Computed values

## AsGa, interstitial B diffusion, path: the lowest for long-range travel, charge -1
DFT (r2SCAN) results
remark: a rival form or path lies close; this method missed its lab check
activation energy for migration under hydrostatic strain, volume change -1.5%: 0.936 eV
activation energy for migration under hydrostatic strain, volume change +1.5%: 0.911 eV
activation energy for migration in the most favorable orientation, (001) biaxial strain of -2%: 1.193 eV
activation energy for migration in the most favorable orientation, (001) biaxial strain of +2%: 1.023 eV
E_m under [110] uniaxial stress at -1% strain (most favourable orientation): 1.008 eV
E_m under [110] uniaxial stress at +1% strain (most favourable orientation): 0.942 eV

## amorphous mixed oxide of indium, gallium and zinc in the atomic proportions 4:2:3, O atom (bonded to 2 In and 1 Ga; 3.85 Å from the defect) at an O vacancy (charge 0; the missing O was bonded to 1 In, 1 Ga and 2 Zn; nearest metals Ga at 1.7 Å, Zn at 1.9 Å, Zn at 2.0 Å, In at 2.9 Å and Ga at 3.2 Å)
HSE06 on r2SCAN geometries results
remark: such values missed their lab check; a learned potential made the glass
¹⁷O QCC (C_Q): 6.64 MHz

## gas-phase dissociation RhMeCl2 → RhCl2 + CH3
PBE0-D3(BJ)//ωB97X-D3(BJ) results
remark: not checked against measurements; a ground state's spin is unsure
bond dissociation energy D_0: 1.94 eV

## a Se vacancy with added O near the interface of amorphous HfO2 on monolayer WSe2, 1.6 Å into the monolayer WSe2 from interface 1
HSE06+D3(BJ) results
remark: one site in one model; not checked against measurements
E_bind of O (isolated-atom reference, positive = stable against loss of the atom), same charge 0 with and without the atom: 7.22 eV
E_bind of O (isolated-atom reference, positive = stable against loss of the atom), same charge -2 with and without the atom: 5.97 eV
binding energy (positive if bound) relative to a free O atom (Fermi level at the VBM of monolayer WSe2): 7.22 eV
binding energy (positive if bound) relative to a free O atom (Fermi level at mid-gap of monolayer WSe2): 7.22 eV
binding energy (positive if bound) relative to a free O atom (Fermi level at the CBM of monolayer WSe2): 6.50 eV

## aqueous cleavage of the Ge-N bond of Ge(OH)3-NHGeH3 (a cluster model of germanium oxynitride) by OH⁻, plus 3 explicit H2O, etchant conc. 1 M, proceeding associatively
ωB97M-V/SMD//B3LYP-D4 results
remark: this method missed its lab check
relative Gibbs energy of the pre-reactive complex (25 °C, separated reactants as zero): 3.9 kJ mol⁻¹
ΔG‡(TS1) vs. separated reactants (Ge–O formation + H transfer, 25 °C): 31.9 kJ mol⁻¹
ΔG of the first intermediate (adduct) vs. separated reactants at 25 °C: -5.2 kJ mol⁻¹
relative free energy of the second transition structure (H transfer) at 25 °C, with the sum of the isolated reactants set to zero: 23.1 kJ mol⁻¹
G(INT2, adduct) − G(separated reactants) at 25 °C: 7.1 kJ mol⁻¹
Gibbs free energy change at 25 °C from the isolated reactants to the third transition state (transfer of hydrogen): 12.3 kJ mol⁻¹

## antipolar o-ZrO2 (Pbca) containing 12.5% La and 6.25% Ce on a cation basis plus compensating V_O on 3.12% of the O sublattice, relaxed lattice parameters and positions (zero stress), one Zr26La4Ce2O62 SQS, no configurational averaging
DFT (LDA) results
remark: not checked against measurements; the polar phase is strongly distorted; the antipolar phase is strongly distorted
energy difference from the polar Pca2_1 phase, E − E(Pca2_1): 3.9 meV per formula unit

## Cl substituting for one Si atom at a depth of 5.1 Å in Si/Ti-terminated Ti5Si3(0001)
BEEF-vdW on rescaled rev-vdW-DF2 geometries results
remark: the same calculation in rev-vdW-DF2 missed its lab check on pure metals
formation energy of substitutional Cl on the Si site relative to HCl(g) − 1/2 H2(g) and Si(s): 2.44 eV

## Ta2AlC in P63/mmc, interstitial H, another low site, H next to 3 Ta and 3 Al and 1 C, 2.09 Å from the nearest ideal Ta site
DFT (r2SCAN) results
Bader charge on H: -0.70 e
H Bader volume: 5.4 Å^3

## gaseous CuCl(NH3)⁻, doublet, anion of: amminechlorocopper
ωB97X-D3(BJ) results
d(Cu–Cl): 2.125 Å
d(Cu–N): 1.951 Å
bond angle ∠(Cl–Cu–N): 180 °

## polar Pca2₁ phase of ZrO2 with 6.25 cat.% Dy and compensating vacancies on 1.56% of O sites, stress-free, single Zr30Dy2O63 special quasirandom structure, lowest-barrier path found without constraints for polarization reversal in 32 formula units
r2SCAN+rVV10 results
remark: 4f levels left out
volume per cation site (TS): 34.26 Å^3
computed E_g (at the transition state): 4.1 eV

## gaseous Sc(OMe)2, name: dimethoxoscandium
ωB97M-V//ωB97X-D3(BJ) results
weight of Sc-centered 4s orbitals in the vertical-ionization hole orbital: 63 %
weight of Sc-centered 3d orbitals in the vertical-ionization hole orbital: 23 %
portion of the vertically ionised orbital falling outside the shells occupied in the free atoms: 12 %
root-mean-square orbital radius r_rms of the electron removed by vertical ionization: 1.9 Å

## aqueous [Al(C6H4O2)2(H2O)2]⁻, octahedral, singlet, ligand bound by 4 phenolic O; ligand, in any protonation state: catecholate
B3LYP-D4/C-PCM with no outer waters results
maximum harmonic frequency ω_max: 3819 cm⁻¹